Simulation summary

| Crystal | System | Theory | Remark | Result |
|---|---|---|---|---|
| underdense amorphous InGaZnO4 of density 4.75 g/cm³ | Zn atom (bonded to 4 O; 2.93 Å from the defect) at interstitial H (charge -1; as a hydroxyl; nearest metals Ga at 2.3 Å, Zn at 2.4 Å, In at 2.6 Å, Zn at 2.9 Å and In at 3.0 Å) | HSE06 on r2SCAN geometries | such values missed their lab check; a learned potential made the glass; metals trap two of the electrons, and in HSE06 such forms are almost never as stable as charge +1; the sign means little, as η is near 1 | quadrupole coupling C_Q of ⁶⁷Zn 9.2 MHz |
| In-Zn-O in the amorphous phase (In:Zn at. ratio 5:1) | Zn atom (bonded to 4 O at 1.93 to 2.10 Å), quenched sample no. 2, free of defects | LAK on r2SCAN geometries | such values missed their lab check; a learned potential made the glass; the sign means little, as η is near 1 | quadrupole coupling C_Q of ⁶⁷Zn 10.2 MHz |
| In-Zn-O in the amorphous phase (In:Zn at. ratio 1:2) | Zn atom (bonded to 4 O at 1.91 to 2.12 Å), quenched sample no. 2, free of defects | HSE06 on r2SCAN geometries | such values missed their lab check; a learned potential made the glass | quadrupole coupling C_Q of ⁶⁷Zn 14.7 MHz |
| amorphous In-Ga-Zn-O (In:Ga:Zn = 1:3:6) | Zn atom (bonded to 5 O; 3.28 Å from the defect) at an O vacancy holding one H (charge -1; as H on metal; the missing O was bonded to 1 Ga and 3 Zn; nearest metals Ga at 1.8 Å, Zn at 1.9 Å, Zn at 2.2 Å, Zn at 2.6 Å and Zn at 3.3 Å) | HSE06 on r2SCAN geometries | such values missed their lab check; a learned potential made the glass; metals trap two of the electrons, and in HSE06 such forms are almost never as stable as charge +1 | quadrupole coupling C_Q of ⁶⁷Zn 15.4 MHz |
| amorphous In-Ga-Zn-O (In:Ga:Zn = 1:1:2) | Zn atom (bonded to 4 O; 3.17 Å from the defect) at interstitial H (charge -1; as H on metal; nearest metals Ga at 1.6 Å, Zn at 1.9 Å, Zn at 2.3 Å, In at 3.0 Å and Zn at 3.2 Å) | LAK on r2SCAN geometries | such values missed their lab check; a learned potential made the glass; usually not the lowest form at this charge; includes a lasting rearrangement of the glass | quadrupole coupling C_Q of ⁶⁷Zn 22.0 MHz |
| In-Zn-O in the amorphous phase (In:Zn at. ratio 1:5) | Zn atom (bonded to 5 O; to 4 O without the defect; 2.44 Å from the defect) at interstitial H (charge +1; as a hydroxyl; nearest metals Zn at 2.4 Å, Zn at 2.4 Å, Zn at 2.4 Å, Zn at 2.5 Å and Zn at 2.5 Å) | LAK on r2SCAN geometries | such values missed their lab check; a learned potential made the glass | quadrupole coupling C_Q of ⁶⁷Zn 20.0 MHz |
| amorphous In-Ga-Zn-O (In:Ga:Zn = 1:3:2) | Zn atom (bonded to 5 O; 2.71 Å from the defect) at interstitial H (charge -1; as H on metal; nearest metals Zn at 1.6 Å, Ga at 2.2 Å, Zn at 2.7 Å, Ga at 2.9 Å and In at 3.0 Å) | r2SCAN | such values missed their lab check; a learned potential made the glass; usually not the lowest form at this charge | quadrupole coupling C_Q of ⁶⁷Zn 22.1 MHz; field-gradient asymmetry η 0.75 |
| amorphous In-Ga-Zn-O (In:Ga:Zn = 5:1:3) | Zn atom (bonded to 4 O; 3.13 Å from the defect) at interstitial H (charge +1; as a hydroxyl; nearest metals Ga at 2.4 Å, Zn at 2.5 Å, Zn at 2.6 Å, Zn at 3.1 Å and Ga at 3.2 Å) | HSE06 on r2SCAN geometries | such values missed their lab check; a learned potential made the glass; includes a lasting rearrangement of the glass | quadrupole coupling C_Q of ⁶⁷Zn 13.7 MHz |
| amorphous In-Ga-Zn oxide (In:Ga:Zn = 1:2:1) | Zn atom (bonded to 4 O at 1.92 to 2.04 Å), defect-free, quenched sample 4 | r2SCAN with semicore states | such values missed their lab check; a learned potential made the glass | quadrupole coupling C_Q of ⁶⁷Zn 27.8 MHz |
| In-Zn-O in the amorphous phase (In:Zn at. ratio 1:3) | Zn atom (bonded to 5 O at 1.91 to 2.40 Å), quenched sample no. 4, free of defects | r2SCAN | such values missed their lab check; a learned potential made the glass | quadrupole coupling C_Q of ⁶⁷Zn -23.6 MHz; field-gradient asymmetry η 0.52 |
| amorphous In-Ga-Zn-O (In:Ga:Zn = 2:1:3) | Zn atom (bonded to 5 O; 3.33 Å from the defect) at an O vacancy holding one H (charge -1; as H on metal; the missing O was bonded to 1 In, 1 Ga and 2 Zn; nearest metals In at 1.9 Å, Ga at 1.9 Å, Zn at 2.4 Å, Zn at 2.4 Å and Zn at 3.4 Å) | r2SCAN | such values missed their lab check; a learned potential made the glass; it may ionize in a larger cell; metals trap two of the electrons, and in HSE06 such forms are almost never as stable as charge +1 | quadrupole coupling C_Q of ⁶⁷Zn 35.6 MHz; field-gradient asymmetry η 0.41 |
| amorphous In-Ga-Zn-O (In:Ga:Zn = 10:1:1) | Zn atom (bonded to 4 O; 3.05 Å from the defect) at an O vacancy holding one H (charge +1; as H on metal; the missing O was bonded to 3 In; nearest metals In at 2.1 Å, In at 2.3 Å, In at 2.4 Å, In at 2.9 Å and Zn at 3.2 Å) | HSE06 on r2SCAN geometries | such values missed their lab check; a learned potential made the glass | quadrupole coupling C_Q of ⁶⁷Zn 19.2 MHz |